Relaxed structures from a DFT study of these cases:
- cleavage on the (0001) plane of HfB2 (P6/mmm); AlB2-type structure
- the (0001) surface of HfB2 (P6/mmm); AlB2-type structure, cut between atomic planes 1.74 Å apart, with B outermost on one side and Hf on the other

They can include metastable forms, forms that only their symmetry keeps from distorting, and reference structures, such as a clean host or a free molecule. Many lattices were held, and may come from another functional. Learned potentials proposed many of the starting structures, and made any amorphous part.

The crystal (HfB2), relaxed in r2SCAN with the lattice free:
{"group": "P6/mmm", "cell": {"a": 3.136, "c": 3.482}, "sites": [["B", "2d", "1/3", "2/3", 0.5], ["Hf", "1a", 0, 0, 0]]}

A slab (10 B and 5 Hf atoms), relaxed in r2SCAN with the first 3 atoms held:
15
Lattice="3.1362 0 0 1.5681 2.716 0 0 0 28.2" pbc="T T F"
Hf 0 0 13.215
B 1.568 0.905 14.956
B 3.136 1.811 14.956
Hf 0 0 6.297
B 1.568 0.905 7.973
B 3.136 1.811 7.973
Hf 0 0 9.72
B 1.568 0.905 11.468
B 3.136 1.811 11.468
Hf 0 0 16.688
B 1.568 0.905 18.44
B 3.136 1.811 18.44
Hf 0 0 20.223
B 1.568 0.905 21.839
B 3.136 1.811 21.839

A slab (10 B and 5 Hf atoms, net moment 0.9 μB), relaxed in r2SCAN with the first 3 atoms held:
15
Lattice="3.1362 0 0 1.5681 2.716 0 0 0 28.2" pbc="T T F"
Hf 0 0 13.215
B 1.568 0.906 14.956
B 3.136 1.811 14.956
Hf 0.005 0.003 6.292
B 1.572 0.908 7.969
B 3.14 1.813 7.969
Hf 0.003 0.002 9.72
B 1.57 0.907 11.467
B 3.137 1.812 11.467
Hf 4.703 2.715 16.689
B 1.566 0.905 18.44
B 3.135 1.81 18.44
Hf 4.701 2.715 20.221
B 1.565 0.904 21.837
B 3.134 1.809 21.837

The crystal (HfB2), relaxed in PBEsol with the lattice free:
{"group": "P6/mmm", "cell": {"a": 3.129, "c": 3.454}, "sites": [["B", "2d", "1/3", "2/3", 0.5], ["Hf", "1a", 0, 0, 0]]}

The crystal (HfB2), relaxed in RPBE with the lattice free:
{"group": "P6/mmm", "cell": {"a": 3.163, "c": 3.513}, "sites": [["B", "2d", "1/3", "2/3", 0.5], ["Hf", "1a", 0, 0, 0]]}
